DFT results

CuSn₄ in P4/nbm, (101)-oriented surface, 8.6 Å film
functional: DFT-LDA
remark: doubtful
density of states N(E) averaged over approximately EF ± 0.2 eV: 0.380 states/eV per atom

barium monosilicide (BaSi) in Pnma, (010)-oriented surface, 8.1 Å film
functional: r2SCAN meta-GGA
density of states N(E) averaged over approximately EF ± 0.2 eV: 1.028 states/eV per atom

Co₄Pt in I4/m, (110)-oriented surface, 8.0 Å film
functional: r2SCAN meta-GGA
density of states N(E) averaged over approximately EF ± 0.2 eV: 0.836 states/eV per atom
spin polarisation in the vicinity of the Fermi level: -67.57 %
largest local magnetic moment (spin contribution): 2.157 Bohr magnetons

AgSnCrSe₃ in Cmcm, (010)-oriented surface, 14.4 Å film
functional: r2SCAN meta-GGA
density of states N(E) averaged over approximately EF ± 0.2 eV: 0.103 states/eV per atom
spin polarisation in the vicinity of the Fermi level: 82.75 %
largest local magnetic moment (spin contribution): 3.072 Bohr magnetons

MoIr₂Al in P4/mmm, (110)-oriented surface, 8.0 Å film
functional: GGA-PBEsol
density of states N(E) averaged over approximately EF ± 0.2 eV: 0.754 states/eV per atom

Zr₂MoRh in Fm-3m, (110)-oriented surface, 6.9 Å film
functional: rev-vdW-DF2
density of states N(E) averaged over approximately EF ± 0.2 eV: 1.207 states/eV per atom

Zr₃Ti₃GeSi₂ in P-62m, (10-10)-oriented surface, 12.2 Å film
functional: GGA-PBEsol
density of states N(E) averaged over approximately EF ± 0.2 eV: 0.971 states/eV per atom

ZrNi₂Cu in I4/mmm, (100)-oriented surface, 5.7 Å film
functional: BEEF-vdW
density of states N(E) averaged over approximately EF ± 0.2 eV: 0.976 states/eV per atom

NiTi in P2₁/m, (100)-oriented surface, 5.6 Å film
functional: DFT-LDA
density of states N(E) averaged over approximately EF ± 0.2 eV: 1.204 states/eV per atom

Ti₂Mo in I4/mmm, (001)-oriented surface, 18.9 Å film
functional: DFT-LDA
density of states N(E) averaged over approximately EF ± 0.2 eV: 1.650 states/eV per atom

ordered Hf₀.₇₅Ti₀.₂₅P in P3m1, (11-20)-oriented surface, 5.4 Å film
functional: HSE06 hybrid DFT
density of states N(E) averaged over approximately EF ± 0.2 eV: 0.296 states/eV per atom

titanium monoboride (TiB) in Pnma, (110)-oriented surface, 4.1 Å film
functional: GGA-PBEsol
density of states N(E) averaged over approximately EF ± 0.2 eV: 0.797 states/eV per atom

Hf₂CBi in P6₃/mmc, (11-20)-oriented surface, 8.5 Å film
functional: SOGGA
remark: doubtful
density of states N(E) averaged over approximately EF ± 0.2 eV: 0.479 states/eV per atom

HfNi₃Ge₂ in P6₃/mmc, (10-10)-oriented surface, 7.0 Å film
functional: r2SCAN meta-GGA
density of states N(E) averaged over approximately EF ± 0.2 eV: 0.613 states/eV per atom

Au2AgCuIn in R3m, (11-20) surface, 8.9 Å film
functional: optPBE-vdW
remark: doubtful
density of states N(E) averaged over approximately EF ± 0.2 eV: 0.350 states/eV per atom

Mn2ZnC in R-3m
functional: HSE06 hybrid DFT
density of states N(E) averaged over approximately EF ± 0.2 eV: 0.259 states/eV per atom
spin polarisation in the vicinity of the Fermi level: -12.42 %
largest local magnetic moment (spin contribution): 2.815 Bohr magnetons